Relaxed structures from a DFT study of interstitial H in amorphous In-Mg-Zn oxide (In:Mg:Zn = 3:1:2)

They can include metastable forms and reference structures, such as a clean host or a free molecule. Learned potentials proposed many of the starting structures, and made any amorphous part.

A periodic cell (HIn36Mg12O90Zn24, charge +1), relaxed in r2SCAN:
163
Lattice="12.6694 0 0 0 12.6694 0 0 0 12.6694" pbc="T T T"
O 5.479 1.489 0.057
Zn 10.125 2.768 0.088
O 10.223 4.643 0.093
O 8.489 7.037 0.082
In 8.106 9.24 0.124
O 8.061 11.491 0.397
Zn 2.361 5.463 0.458
O 4.124 11.623 0.48
O 8.522 1.786 0.584
Mg 0.681 2.666 0.672
Mg 6.041 12.257 0.749
O 2.447 1.772 0.758
O 11.476 7.243 0.803
In 4.599 8.043 0.812
Zn 11.896 12.385 0.783
In 6.829 5.899 0.888
O 11.638 1.748 0.955
In 4.279 2.893 1.01
Zn 12.277 9.073 1.145
O 0.751 4.537 1.166
Mg 2.84 10.356 1.541
Mg 9.629 7.076 1.716
O 3.235 6.578 1.767
O 6.368 7.775 1.85
O 9.294 9.099 1.809
O 5.35 4.501 1.909
O 11.592 10.834 1.864
Zn 9.565 11.141 1.856
H 12.64 6.682 2.201
O 1.68 11.819 2.157
Zn 8.232 1.191 2.38
O 1.148 9.131 2.405
O 8.038 5.414 2.508
O 6.671 0.025 2.676
In 2.268 0.958 2.763
O 4.007 9.279 2.837
O 9.981 0.44 2.878
O 4.069 2.122 3.017
In 11.249 2.058 3.023
Mg 0.57 4.448 3.12
O 0.412 6.483 3.056
O 0.686 2.342 3.225
Zn 4.044 5.336 3.175
Zn 6.678 4.15 3.365
In 2.423 7.749 3.354
O 8.146 2.79 3.54
Mg 9.342 4.462 3.476
O 11.253 4.106 3.56
In 0.42 10.757 3.555
O 10.021 7.143 3.735
Zn 5.461 1.069 3.803
In 5.984 7.992 3.793
O 9.027 10.877 3.824
Zn 9.58 9.071 3.862
O 2.299 4.706 4.24
O 4.253 6.941 4.367
In 7.158 11.484 4.414
In 12.004 7.483 4.549
Zn 4.154 10.359 4.474
O 12.421 12.415 4.625
O 5.181 4.201 4.726
O 11.556 9.506 4.823
In 10.369 12.24 4.832
O 2.484 1.093 4.882
In 3.356 3.034 4.945
O 2.233 10.601 4.895
O 5.068 12.041 4.851
O 6.166 9.653 5.019
O 7.027 6.702 5.083
O 10.9 1.928 5.307
O 1.388 7.572 5.289
In 0.447 1.616 5.407
O 6.29 1.634 5.51
O 9.067 4.411 5.517
O 8.477 0.153 5.585
In 8.401 2.302 5.597
In 9.058 6.649 5.62
In 11.137 4.047 5.889
O 8.898 8.85 5.943
In 5.29 5.912 5.994
O 11.289 6.192 6.021
Zn 2.371 12.122 6.069
O 0.573 3.615 6.23
In 1.599 5.59 6.194
Zn 1.852 9.205 6.256
Zn 5.537 2.831 6.74
Zn 10.595 9.527 6.698
In 5.495 12.607 6.848
O 3.615 2.804 7.037
In 7.022 9.097 6.956
O 10.601 11.56 6.971
O 3.465 5.801 7.086
O 3.605 9.187 7.122
O 1.21 0.694 7.173
O 6.998 11.278 7.391
O 6.106 4.474 7.547
O 5.969 7.303 7.597
O 1.098 10.402 7.647
O 3.606 12.231 7.642
O 9.141 6.719 7.735
In 8.793 12.501 7.712
O 8.704 1.976 7.751
O 0.601 6.183 7.967
In 12.397 12.161 7.995
O 11.202 4.113 8.074
Mg 2.833 1.356 8.236
O 5.803 1.376 8.286
Zn 0.291 3.215 8.336
In 11.181 6.28 8.296
O 11.041 8.507 8.34
In 7.442 5.822 8.378
In 3.931 7.583 8.391
Mg 3.958 4.28 8.472
In 3.078 10.464 8.744
O 11.988 1.451 8.866
Mg 0.149 9.161 8.9
In 7.132 2.852 9.107
Zn 10.069 2.885 9.054
O 1.982 3.84 9.123
O 7.432 9.24 9.059
Zn 9.161 8.319 9.314
O 8.564 4.309 9.454
O 1.807 8.19 9.524
O 12.068 10.917 9.632
Zn 6.92 11.044 9.566
O 3.895 5.922 9.709
In 1.747 5.96 9.662
O 8.784 11.855 9.701
O 4.521 9.101 9.806
O 5.176 3.376 9.939
O 7.767 6.856 10.127
O 3.056 1.336 10.322
In 5.19 1.18 10.431
O 10.957 6.325 10.537
Zn 10.348 10.839 10.507
O 5.476 11.785 10.516
In 6.17 8.077 10.57
O 7.283 1.538 10.716
O 2.531 11.078 10.655
In 11.972 1.293 10.949
O 10.049 2.138 10.861
Mg 2.295 3.084 10.912
O 9.579 9.179 11.121
Mg 4.997 4.952 11.168
Zn 0.612 10.912 11.161
In 8.929 5.478 11.286
O 0.393 3.053 11.441
Zn 1.787 8.304 11.508
Mg 4.372 10.375 11.48
In 8.78 0.35 11.598
Zn 11.054 8.021 11.635
O 1.268 6.294 11.663
O 10.723 12.275 11.822
O 0.031 9.194 11.854
O 7.017 4.512 11.972
O 0.646 12.657 12.034
In 2.734 0.107 12.075
O 5.366 6.688 12.058
O 3.456 4.137 12.181
O 6.099 9.406 12.2
Zn 7.064 2.679 12.354
In 12.111 5.395 12.354
O 3.098 9.126 12.625

A periodic cell (HIn36Mg12O90Zn24, charge +1), relaxed in HSE06:
163
Lattice="12.6694 0 0 0 12.6694 0 0 0 12.6694" pbc="T T T"
O 10.232 4.642 0.037
O 5.489 1.508 0.056
Zn 10.163 2.762 0.059
O 8.473 7.055 0.085
In 8.12 9.268 0.115
Zn 2.343 5.453 0.45
O 8.073 11.51 0.384
O 4.123 11.639 0.466
O 8.542 1.801 0.57
Mg 0.688 2.664 0.629
Mg 6.048 12.271 0.73
O 2.451 1.763 0.764
O 11.444 7.269 0.817
In 4.584 8.026 0.821
Zn 11.896 12.395 0.77
In 6.826 5.902 0.889
O 11.656 1.756 0.968
In 4.278 2.885 1.013
O 0.721 4.53 1.148
Zn 12.286 9.091 1.155
Mg 2.855 10.365 1.54
Mg 9.59 7.099 1.736
O 3.207 6.578 1.772
O 9.245 9.117 1.83
O 5.336 4.499 1.905
O 6.319 7.73 1.876
O 11.596 10.85 1.869
Zn 9.567 11.144 1.881
H 12.608 6.683 2.214
O 1.712 11.816 2.197
Zn 8.237 1.209 2.368
O 1.139 9.131 2.427
O 8.053 5.406 2.488
O 6.681 0.022 2.675
In 2.262 0.971 2.764
O 3.994 9.276 2.837
O 9.985 0.472 2.89
O 4.069 2.112 3.016
In 11.275 2.06 3.024
Mg 0.561 4.444 3.112
O 0.389 6.476 3.056
O 0.694 2.341 3.248
Zn 4.033 5.341 3.178
Zn 6.665 4.17 3.36
In 2.42 7.754 3.356
Mg 9.33 4.439 3.476
O 8.106 2.791 3.552
O 11.241 4.092 3.55
In 0.428 10.762 3.562
O 10.013 7.154 3.747
Zn 5.463 1.058 3.808
In 5.987 7.975 3.814
Zn 9.596 9.086 3.891
O 9.054 10.901 3.856
O 2.288 4.695 4.248
O 4.253 6.943 4.372
In 7.177 11.488 4.407
Zn 4.16 10.369 4.452
In 12 7.461 4.557
O 12.424 12.406 4.631
O 5.16 4.202 4.727
O 11.572 9.475 4.832
In 10.374 12.294 4.84
O 2.491 1.101 4.88
In 3.351 3.035 4.942
O 2.242 10.588 4.903
O 5.101 12.025 4.862
O 6.206 9.644 5.007
O 7.027 6.66 5.068
O 10.945 1.925 5.306
O 1.389 7.548 5.279
In 0.461 1.612 5.417
O 6.264 1.638 5.532
O 9.076 4.387 5.512
O 8.476 0.181 5.585
In 8.351 2.316 5.603
In 9.053 6.633 5.614
In 11.137 4.032 5.891
In 5.288 5.899 5.993
O 11.279 6.172 6.014
O 8.896 8.831 5.954
Zn 2.383 12.118 6.061
O 0.568 3.616 6.236
In 1.603 5.581 6.204
Zn 1.855 9.188 6.252
Zn 10.597 9.533 6.686
Zn 5.501 2.825 6.771
In 5.508 12.603 6.854
O 3.587 2.806 7.038
In 7.037 9.105 6.957
O 10.601 11.577 6.967
O 3.47 5.795 7.085
O 3.588 9.156 7.149
O 1.225 0.669 7.165
O 7.015 11.291 7.388
O 6.132 4.47 7.538
O 5.979 7.302 7.571
O 1.093 10.385 7.646
O 3.626 12.197 7.636
O 8.675 1.985 7.747
O 9.14 6.688 7.722
In 8.802 12.519 7.706
O 0.596 6.189 7.965
In 12.407 12.146 7.981
O 11.198 4.114 8.076
Mg 2.858 1.317 8.225
O 5.779 1.376 8.295
Zn 0.288 3.207 8.343
In 11.179 6.278 8.285
O 11.033 8.501 8.331
In 7.439 5.827 8.377
In 3.963 7.569 8.394
Mg 3.925 4.281 8.482
In 3.062 10.436 8.741
O 12.022 1.419 8.852
Mg 0.14 9.149 8.888
O 7.432 9.238 9.047
In 7.111 2.863 9.106
Zn 10.04 2.915 9.058
O 1.971 3.871 9.135
Zn 9.159 8.314 9.318
O 8.536 4.315 9.469
O 1.79 8.193 9.536
O 12.072 10.91 9.619
Zn 6.94 11.047 9.566
O 3.879 5.929 9.709
In 1.735 5.977 9.66
O 8.791 11.881 9.689
O 4.534 9.088 9.809
O 5.17 3.384 9.937
O 7.75 6.862 10.119
O 3.082 1.324 10.318
In 5.204 1.175 10.441
O 10.932 6.361 10.528
Zn 10.348 10.86 10.493
In 6.172 8.081 10.593
O 2.547 11.075 10.639
O 5.518 11.793 10.554
O 7.289 1.553 10.708
O 10.073 2.123 10.84
In 11.988 1.264 10.918
Mg 2.316 3.075 10.893
O 9.572 9.203 11.122
Zn 0.625 10.901 11.138
Mg 4.988 4.954 11.173
In 8.917 5.502 11.287
O 0.432 2.97 11.406
Zn 1.786 8.309 11.513
Mg 4.386 10.38 11.481
In 8.789 0.37 11.59
Zn 11.052 8.048 11.627
O 1.244 6.29 11.659
O 10.728 12.292 11.808
O 0.033 9.2 11.871
O 7.016 4.53 11.98
O 0.656 12.631 12.031
In 2.731 0.108 12.066
O 5.356 6.692 12.06
O 3.452 4.127 12.191
O 6.118 9.397 12.213
Zn 7.079 2.692 12.346
In 12.084 5.465 12.395
O 3.11 9.127 12.631

A periodic cell (In36Mg12O90Zn24), relaxed in r2SCAN:
162
Lattice="12.6694 0 0 0 12.6694 0 0 0 12.6694" pbc="T T T"
O 5.471 1.436 0.054
Zn 10.125 2.781 0.066
O 10.23 4.656 0.109
O 8.462 7.032 0.088
In 8.089 9.24 0.096
O 8.031 11.497 0.383
Zn 2.356 5.435 0.46
O 4.169 11.584 0.466
O 8.522 1.789 0.58
Mg 0.672 2.654 0.656
O 11.367 7.342 0.737
O 2.445 1.75 0.77
In 4.57 7.987 0.799
Mg 6.056 12.253 0.827
Zn 11.872 12.372 0.789
O 11.622 1.744 0.937
In 6.82 5.877 0.88
In 4.282 2.86 1.004
O 0.744 4.517 1.162
Zn 12.334 9.019 1.151
Mg 2.843 10.304 1.567
Mg 9.601 7.137 1.718
O 3.249 6.545 1.753
O 6.339 7.753 1.834
O 9.217 9.127 1.818
O 5.354 4.459 1.907
O 11.605 10.807 1.86
Zn 9.57 11.123 1.868
O 1.723 11.807 2.161
Zn 8.264 1.185 2.381
O 1.181 9.141 2.404
O 7.988 5.429 2.539
O 6.716 0.011 2.701
In 2.26 0.961 2.777
O 10.014 0.422 2.856
O 4.009 9.244 2.871
O 4.099 2.089 3.009
In 11.226 2.092 2.998
Mg 0.585 4.499 3.124
O 0.665 2.341 3.207
Zn 4.046 5.305 3.161
O 0.596 6.427 3.307
Zn 6.691 4.123 3.37
In 2.346 7.66 3.382
O 8.201 2.793 3.524
O 11.244 4.131 3.54
Mg 9.343 4.515 3.467
In 0.439 10.75 3.561
O 10.003 7.147 3.724
Zn 5.495 1.06 3.797
In 5.914 8.01 3.767
O 9.039 10.881 3.836
Zn 9.59 9.076 3.885
O 2.396 4.63 4.224
O 4.237 6.898 4.369
In 12.038 7.471 4.502
Zn 4.137 10.386 4.466
In 7.178 11.476 4.467
O 12.445 12.42 4.633
O 5.269 4.192 4.766
O 11.551 9.501 4.797
O 5.075 12.056 4.844
In 10.398 12.232 4.82
O 2.48 1.11 4.882
In 3.435 3.003 4.95
O 2.239 10.657 4.921
O 6.147 9.661 4.998
O 7.005 6.845 5.173
O 10.879 1.958 5.28
In 0.439 1.657 5.372
O 6.34 1.632 5.492
O 9.052 4.45 5.507
O 1.423 7.688 5.456
O 8.518 0.165 5.571
In 8.465 2.309 5.584
In 9.062 6.687 5.629
In 11.138 4.102 5.856
In 5.282 5.933 6.013
O 11.253 6.245 6.034
O 8.908 8.877 5.957
In 1.608 5.637 6.109
Zn 2.345 12.172 6.106
O 0.561 3.655 6.166
Zn 1.951 9.297 6.345
Zn 5.631 2.861 6.716
Zn 10.627 9.521 6.688
In 5.5 12.649 6.83
In 6.975 9.039 6.91
O 3.702 2.81 7.021
O 10.623 11.561 6.967
O 3.445 5.818 7.087
O 1.178 0.789 7.172
O 3.725 9.309 7.201
O 7.003 11.275 7.305
O 6.092 4.493 7.579
O 3.603 12.385 7.627
O 8.725 1.97 7.746
O 5.914 7.287 7.666
O 1.208 10.512 7.723
In 8.8 12.495 7.688
O 9.133 6.756 7.762
O 11.167 4.104 8.039
O 0.591 5.964 7.973
In 12.415 12.187 7.994
Mg 2.767 1.502 8.244
O 5.896 1.381 8.272
Zn 0.276 3.267 8.276
In 11.196 6.289 8.295
O 11.109 8.513 8.32
Mg 3.995 4.278 8.448
In 7.444 5.821 8.387
In 3.827 7.596 8.416
In 3.314 10.65 8.811
O 11.921 1.451 8.858
Mg 0.216 9.205 8.881
Zn 10.1 2.835 9.03
O 7.404 9.221 9.011
In 7.162 2.838 9.148
O 2.028 3.678 9.078
Zn 9.143 8.306 9.276
O 8.576 4.303 9.458
O 1.77 8.061 9.469
Zn 6.901 11.028 9.475
O 12.056 10.928 9.622
In 1.721 5.849 9.672
O 3.854 5.869 9.713
O 8.739 11.846 9.681
O 5.18 3.335 9.945
O 4.44 9.011 9.892
O 7.763 6.849 10.137
O 5.256 11.675 10.17
O 3.061 1.274 10.344
In 5.171 1.119 10.367
O 10.928 6.347 10.521
In 6.154 8.053 10.54
Zn 10.326 10.843 10.457
O 7.243 1.461 10.726
O 2.516 11.039 10.7
In 11.967 1.265 10.941
O 10.029 2.118 10.86
Mg 2.318 3.019 10.914
O 9.539 9.193 11.072
Mg 4.982 4.923 11.159
Zn 0.595 10.898 11.16
In 8.948 5.487 11.286
O 0.44 2.953 11.417
Zn 1.81 8.277 11.446
Mg 4.355 10.324 11.507
In 8.781 0.337 11.61
Zn 11.048 8.07 11.559
O 1.259 6.267 11.668
O 0.056 9.166 11.824
O 10.712 12.249 11.811
O 7.029 4.48 11.969
O 5.366 6.657 12.042
In 2.722 0.065 12.113
O 0.632 12.624 12.057
O 3.453 4.103 12.18
O 6.102 9.408 12.153
Zn 7.035 2.643 12.35
In 12.091 5.534 12.511
O 3.08 9.091 12.634

A periodic cell (HIn36Mg12O90Zn24, charge -1), relaxed in r2SCAN:
163
Lattice="12.6694 0 0 0 12.6694 0 0 0 12.6694" pbc="T T T"
O 5.558 1.529 0.04
Zn 10.334 2.901 0.034
In 8.128 9.508 0.042
Zn 2.507 5.412 0.299
O 8.08 11.659 0.406
O 4.092 11.656 0.503
O 8.673 1.967 0.627
Mg 0.746 2.58 0.592
In 6.713 5.872 0.74
Mg 6.029 12.283 0.674
O 2.511 1.718 0.767
In 12.266 5.815 0.772
O 11.076 7.527 0.798
Zn 11.987 12.349 0.786
O 11.704 1.715 0.944
In 4.579 8.091 0.892
In 4.299 2.885 0.996
O 1.032 4.359 1.226
Zn 12.152 9.164 1.237
Mg 2.753 10.392 1.546
O 3.25 6.524 1.711
Mg 9.277 7.194 1.724
O 5.391 4.503 1.833
O 6.397 7.685 1.846
O 9.019 9.221 1.865
O 11.501 10.909 1.947
Zn 9.528 11.303 1.971
O 8.242 5.433 2.11
O 1.593 11.844 2.249
Zn 8.206 1.374 2.411
O 1.113 9.202 2.36
O 6.731 0.056 2.647
In 2.337 0.949 2.801
O 0.415 6.446 2.751
O 3.981 9.263 2.752
O 9.923 0.551 2.918
O 4.134 2.059 2.982
In 11.321 2.078 2.98
Zn 3.983 5.246 3.143
Mg 0.731 4.412 3.206
In 2.297 7.669 3.206
O 0.731 2.264 3.317
O 11.258 4.127 3.291
Zn 6.726 4.463 3.331
Mg 9.355 4.479 3.36
O 7.946 2.918 3.604
O 9.947 7.146 3.627
In 0.373 10.729 3.659
Zn 5.53 1.049 3.807
In 5.978 7.937 3.777
Zn 9.656 9.123 3.824
O 9.129 10.975 3.964
O 2.476 4.475 4.261
O 4.22 6.927 4.294
In 12.007 7.248 4.347
Zn 4.182 10.32 4.378
In 7.194 11.457 4.367
O 5.19 4.191 4.57
O 7.055 6.317 4.662
O 11.579 9.336 4.705
O 5.145 11.964 4.801
O 2.594 0.978 4.942
H 0.155 5.27 4.941
O 2.302 10.498 4.895
O 12.387 12.279 4.901
In 10.275 12.552 4.939
O 6.202 9.595 4.973
In 3.625 2.858 5.075
O 11.079 1.968 5.225
O 1.392 7.522 5.152
In 0.562 1.557 5.438
O 9.185 4.417 5.408
In 8.986 6.638 5.524
O 8.25 0.388 5.62
O 5.821 1.745 5.658
In 7.928 2.659 5.749
In 11.254 4.094 5.809
In 5.269 5.808 5.82
O 8.849 8.823 5.802
O 11.064 6.315 5.991
In 1.616 5.533 6.114
Zn 2.351 11.953 6.142
Zn 1.91 9.032 6.208
O 0.632 3.446 6.392
Zn 10.589 9.547 6.47
In 5.474 12.53 6.817
O 10.425 11.6 6.947
O 3.546 5.616 7.026
In 7.11 9.079 6.966
O 6.741 4.109 7.109
O 1.244 0.559 7.235
O 3.502 2.656 7.242
O 6.059 7.251 7.155
O 3.534 8.848 7.248
Zn 5.394 2.716 7.421
O 1.097 10.331 7.518
O 6.977 11.165 7.463
O 8.993 6.866 7.695
O 3.661 12.021 7.687
In 8.641 12.616 7.73
O 8.771 2.072 7.788
In 12.309 12.095 7.832
O 0.559 6.365 7.889
O 11.205 4.198 8.015
In 11.093 6.365 8.133
O 11.003 8.641 8.141
In 7.42 5.765 8.24
Mg 2.816 1.081 8.306
Zn 0.252 3.152 8.33
O 6.12 1.11 8.381
Mg 3.528 4.269 8.489
In 4.31 7.354 8.484
O 11.876 1.399 8.773
Mg 0.086 9.177 8.757
In 3.015 10.156 8.784
Zn 10.226 2.855 8.996
In 7.36 2.937 9.201
O 1.737 3.968 9.233
O 7.502 9.029 9.171
Zn 9.369 8.407 9.297
O 8.688 4.505 9.471
O 5.242 3.429 9.558
Zn 6.968 10.919 9.617
O 12.105 10.952 9.575
O 3.519 5.887 9.734
In 1.464 6.135 9.74
O 6.095 6.288 9.652
O 1.582 8.361 9.722
O 8.755 11.929 9.711
O 4.633 9.035 9.834
O 10.469 6.819 10.202
O 3.214 1.341 10.294
In 5.329 1.123 10.423
Zn 10.376 10.963 10.423
O 2.616 11.107 10.59
O 7.346 1.662 10.79
O 10.124 2.194 10.846
In 6.3 7.979 10.792
O 5.695 11.767 10.758
In 11.999 1.132 10.864
Mg 2.337 3.065 10.862
Mg 5.041 5.062 10.89
O 9.577 9.383 11.135
Zn 0.711 10.796 11.075
In 9.104 5.501 11.297
O 0.564 2.654 11.372
Mg 4.394 10.359 11.488
In 8.841 0.468 11.64
Zn 11.036 8.12 11.583
Zn 1.692 8.303 11.694
O 7.127 4.53 11.84
O 10.744 12.306 11.821
O 1.113 6.365 11.856
In 2.745 0.117 12.033
O 3.591 4.073 12.046
O 12.62 9.261 11.978
O 0.687 12.489 12.034
O 5.18 6.663 12.139
O 8.145 7.201 12.251
O 6.076 9.437 12.299
Zn 7.128 2.759 12.462
O 10.56 4.789 12.641
O 3.085 9.171 12.64

A periodic cell (HIn36Mg12O90Zn24, charge -1), relaxed in HSE06:
163
Lattice="12.6694 0 0 0 12.6694 0 0 0 12.6694" pbc="T T T"
O 5.56 1.536 0.04
Zn 10.334 2.904 0.037
In 8.128 9.503 0.043
Zn 2.491 5.409 0.3
O 8.083 11.658 0.39
O 4.101 11.664 0.479
O 8.671 1.961 0.621
Mg 0.758 2.587 0.593
Mg 6.035 12.297 0.68
O 2.519 1.715 0.773
In 12.255 5.814 0.765
In 6.714 5.877 0.755
O 11.079 7.522 0.798
Zn 11.973 12.371 0.773
In 4.565 8.082 0.892
O 11.714 1.731 0.954
In 4.305 2.879 0.997
O 1.009 4.368 1.228
Zn 12.157 9.17 1.225
Mg 2.769 10.395 1.534
O 3.228 6.536 1.711
Mg 9.284 7.19 1.731
O 5.377 4.502 1.849
O 6.368 7.681 1.849
O 9.011 9.217 1.86
O 11.509 10.919 1.931
Zn 9.531 11.289 1.973
O 8.228 5.441 2.138
O 1.64 11.843 2.268
Zn 8.213 1.374 2.414
O 1.113 9.209 2.357
O 6.731 0.056 2.66
O 3.972 9.268 2.742
In 2.332 0.964 2.803
O 0.395 6.455 2.752
O 9.936 0.565 2.92
O 4.131 2.062 2.987
In 11.336 2.08 2.988
Zn 3.978 5.263 3.141
Mg 0.719 4.426 3.208
In 2.278 7.675 3.197
O 0.735 2.27 3.32
O 11.242 4.116 3.301
Zn 6.707 4.449 3.351
Mg 9.34 4.462 3.368
O 7.933 2.913 3.618
O 9.943 7.153 3.639
In 0.389 10.737 3.642
Zn 5.521 1.049 3.827
In 5.997 7.936 3.777
Zn 9.659 9.125 3.836
O 9.13 10.98 3.962
O 2.469 4.494 4.252
O 4.23 6.945 4.278
In 12.001 7.246 4.351
Zn 4.179 10.331 4.355
In 7.205 11.466 4.373
O 5.18 4.196 4.619
O 7.047 6.331 4.691
O 11.592 9.33 4.699
O 5.162 11.952 4.82
O 12.393 12.295 4.842
O 2.589 1.005 4.939
H 0.156 5.275 4.941
O 2.303 10.504 4.901
In 10.294 12.551 4.923
O 6.238 9.59 4.957
In 3.591 2.887 5.065
O 1.394 7.526 5.145
O 11.091 1.964 5.225
In 0.558 1.558 5.437
O 9.184 4.402 5.41
In 8.989 6.626 5.522
O 8.286 0.375 5.619
O 5.866 1.721 5.671
In 7.937 2.644 5.761
In 11.247 4.086 5.808
In 5.234 5.848 5.813
O 8.859 8.812 5.821
O 11.063 6.301 5.986
In 1.599 5.546 6.117
Zn 2.363 11.97 6.131
Zn 1.913 9.042 6.21
O 0.62 3.447 6.38
Zn 10.607 9.541 6.47
In 5.489 12.523 6.83
O 10.468 11.61 6.938
O 3.526 5.622 7.017
In 7.12 9.069 6.959
O 1.242 0.556 7.225
O 3.494 2.671 7.221
O 6.778 4.068 7.15
O 6.047 7.252 7.164
O 3.52 8.845 7.271
Zn 5.381 2.716 7.389
O 6.999 11.165 7.444
O 1.093 10.33 7.537
O 8.984 6.825 7.682
O 3.667 12.022 7.675
In 8.68 12.594 7.713
O 8.764 2.039 7.796
O 0.544 6.335 7.903
In 12.328 12.1 7.862
O 11.193 4.192 8.011
In 11.085 6.356 8.127
O 11.006 8.623 8.141
In 7.412 5.748 8.248
Mg 2.83 1.086 8.291
Zn 0.252 3.169 8.323
O 6.071 1.12 8.388
Mg 3.53 4.276 8.488
In 4.312 7.365 8.492
O 11.902 1.392 8.791
Mg 0.08 9.173 8.766
In 3.008 10.159 8.787
Zn 10.206 2.859 8.998
In 7.335 2.921 9.179
O 1.745 3.968 9.24
O 7.5 9.021 9.154
Zn 9.363 8.387 9.298
O 8.659 4.485 9.494
O 5.234 3.442 9.559
Zn 6.984 10.919 9.603
O 12.095 10.943 9.575
O 3.523 5.897 9.723
In 1.474 6.132 9.737
O 6.106 6.297 9.659
O 1.572 8.345 9.716
O 8.762 11.936 9.696
O 4.628 9.031 9.835
O 10.445 6.809 10.194
O 3.224 1.328 10.296
In 5.33 1.107 10.424
Zn 10.369 10.969 10.435
O 2.611 11.102 10.585
O 5.693 11.759 10.731
O 7.343 1.657 10.777
In 6.285 7.979 10.794
In 12.006 1.153 10.871
O 10.134 2.195 10.85
Mg 2.357 3.06 10.857
Mg 5.042 5.066 10.888
O 9.568 9.385 11.137
Zn 0.702 10.803 11.073
In 9.088 5.499 11.302
O 0.589 2.648 11.379
Mg 4.402 10.363 11.484
In 8.841 0.478 11.633
Zn 11.019 8.113 11.585
Zn 1.689 8.302 11.686
O 1.106 6.358 11.845
O 10.744 12.33 11.807
O 7.132 4.54 11.871
In 2.74 0.117 12.03
O 12.618 9.256 11.967
O 0.69 12.494 12.031
O 3.59 4.071 12.061
O 5.186 6.663 12.148
O 8.151 7.193 12.265
O 6.093 9.428 12.287
Zn 7.133 2.756 12.443
O 10.55 4.797 12.637
O 3.093 9.167 12.635

A periodic cell (HIn36Mg12O90Zn24, charge +1), relaxed in r2SCAN:
163
Lattice="12.6694 0 0 0 12.6694 0 0 0 12.6694" pbc="T T T"
O 5.544 1.539 0.013
Zn 10.275 2.891 0
O 3.092 9.204 0.007
In 8.121 9.487 0.003
Zn 2.612 5.489 0.24
O 4.136 11.734 0.41
O 8.075 11.653 0.389
Mg 0.727 2.565 0.487
O 8.639 1.954 0.616
Mg 6.058 12.296 0.638
In 12.297 5.741 0.657
In 6.752 5.864 0.748
O 11.139 7.477 0.742
O 2.447 1.646 0.769
Zn 11.933 12.366 0.756
O 11.682 1.759 0.936
In 4.192 2.844 0.879
In 4.59 8.091 0.894
O 1.164 4.334 1.097
Zn 12.093 9.167 1.231
Mg 2.991 10.551 1.47
O 5.284 4.47 1.742
Mg 9.42 7.222 1.738
O 8.44 5.522 1.848
O 3.154 6.574 1.804
O 6.399 7.688 1.827
O 9.079 9.226 1.803
O 11.535 10.921 1.949
Zn 9.532 11.268 1.934
O 1.665 11.694 2.308
Zn 8.195 1.278 2.37
O 6.68 0.029 2.646
O 0.696 8.742 2.735
O 3.955 9.355 2.725
In 2.273 0.903 2.773
O 9.921 0.548 2.902
O 4.117 2.078 2.943
O 12.493 5.808 2.867
In 11.259 2.109 2.951
Mg 1.062 4.298 3.045
Zn 6.209 3.576 3.114
H 11.416 4.857 3.113
Zn 4 5.351 3.173
O 0.689 2.319 3.269
O 10.775 4.092 3.407
In 2.551 7.878 3.379
Mg 8.838 4.607 3.472
O 7.829 2.83 3.596
O 9.966 7.266 3.654
In 0.35 10.676 3.683
Zn 5.381 0.913 3.797
In 6.258 7.872 3.797
Zn 9.651 9.179 3.87
O 9.108 10.998 3.931
In 12.082 7.393 4.172
O 2.457 4.552 4.349
O 4.397 6.997 4.302
In 7.186 11.472 4.385
O 5.08 4.192 4.515
Zn 4.237 10.222 4.481
O 7.259 6.274 4.661
O 11.564 9.399 4.804
O 5.116 11.92 4.834
O 12.403 12.308 4.846
O 2.547 0.971 4.886
O 6.227 9.583 4.944
O 2.302 10.348 4.896
In 10.276 12.545 4.921
In 3.588 2.839 5.103
O 1.409 7.368 5.124
O 11.075 1.957 5.197
In 0.54 1.599 5.405
O 9.046 4.392 5.522
O 8.233 0.408 5.61
O 5.728 1.746 5.628
In 9.145 6.686 5.555
In 7.832 2.629 5.792
In 5.442 5.746 5.797
O 11.282 6.184 5.849
O 8.874 8.853 5.838
In 11.075 4.02 5.851
Zn 2.257 11.855 6.137
O 0.539 3.625 6.217
In 1.68 5.523 6.191
Zn 1.834 8.938 6.252
Zn 10.594 9.607 6.522
In 5.428 12.511 6.836
O 10.409 11.649 6.937
O 3.665 5.608 6.989
In 7.136 9.102 6.974
O 6.639 4.159 7.069
O 6.145 7.255 7.109
O 1.219 0.596 7.173
O 3.453 2.659 7.237
O 3.495 8.794 7.229
Zn 5.355 2.705 7.45
O 6.968 11.177 7.442
O 1.082 10.354 7.475
O 9.11 6.81 7.668
O 3.603 11.988 7.658
In 8.612 12.645 7.73
O 8.722 2.104 7.794
In 12.282 12.152 7.812
O 0.638 6.435 7.862
O 11.203 4.215 8.023
In 11.188 6.384 8.084
O 11.033 8.638 8.139
In 7.477 5.775 8.207
Mg 2.789 1.06 8.271
Zn 0.234 3.203 8.285
O 6.106 1.105 8.355
In 4.383 7.325 8.423
Mg 3.562 4.301 8.474
O 11.866 1.454 8.713
Mg 0.077 9.246 8.762
In 3.012 10.108 8.778
Zn 10.191 2.901 9.011
O 1.727 4.029 9.139
O 7.538 9.009 9.148
In 7.337 2.969 9.235
Zn 9.4 8.385 9.314
O 5.231 3.419 9.533
O 8.693 4.509 9.459
O 6.103 6.271 9.6
Zn 6.991 10.885 9.598
O 12.109 11.017 9.563
O 3.541 5.907 9.716
In 1.507 6.202 9.734
O 1.565 8.424 9.732
O 8.756 11.925 9.693
O 4.65 9.015 9.799
O 3.209 1.356 10.243
O 10.521 6.821 10.173
In 5.324 1.096 10.396
Zn 10.373 10.967 10.407
O 2.613 11.097 10.573
O 5.711 11.749 10.708
In 11.97 1.12 10.804
O 7.326 1.65 10.777
O 10.093 2.161 10.817
Mg 2.314 3.1 10.756
In 6.303 7.939 10.787
Mg 5.068 5.055 10.872
O 9.616 9.386 11.13
Zn 0.699 10.817 11.079
O 0.568 2.625 11.275
In 9.116 5.53 11.282
Mg 4.424 10.357 11.44
Zn 11.086 8.123 11.546
In 8.819 0.453 11.612
Zn 1.703 8.358 11.706
O 7.105 4.532 11.804
O 1.166 6.409 11.845
O 10.731 12.312 11.81
In 2.721 0.128 11.939
O 3.565 4.07 11.962
O 12.637 9.295 12.011
O 0.666 12.509 12.036
O 8.051 7.244 12.054
O 5.14 6.62 12.174
O 6.054 9.423 12.293
Zn 7.108 2.767 12.439
O 10.65 4.735 12.477
